Crystal, Symmetry, Method, Bulk modulus B [GPa]
Au-Cu-Sn compound AuCuSn2, No. 164, PET-OMat-S (machine-learned potential), 74
MgCdZn2Te4, Cm, SevenNet-l3i5 (machine-learned potential), 39
sodium lithium calcium nitride (NaLiCa6N2), No. 187, PET-OMAD-S (machine-learned potential), 22
LiPbOI, C2/m, DFT-PBE, 17